DFT results

At the r2SCAN level, an H atom (neighbours In at 1.78 Å (which has 5 O); nearest O at 2.70 and 2.72 Å) at an O vacancy holding one H (charge 0; as H on metal; the missing O was bonded to 2 In, 1 Ga and 1 Zn; nearest metals Zn at 2.0 Å, In at 2.3 Å, In at 2.3 Å, Ga at 2.3 Å and Ga at 3.3 Å) in In-Ga-Zn oxide (amorphous, 4:1:1 metal atomic ratio) (remark: not checked against measurements; a learned potential made the glass; it may ionize in a larger cell; this form is never the stable one in HSE06) shows an isotropic part of the ¹H hyperfine tensor of 27.2 MHz, an A$_{min}$(¹H) (hyperfine principal value of smallest magnitude) of 26.4 MHz, an A$_{mid}$(¹H) (hyperfine principal value of intermediate magnitude) of 26.6 MHz and a ¹H A-tensor principal value (largest by absolute value) of 28.6 MHz.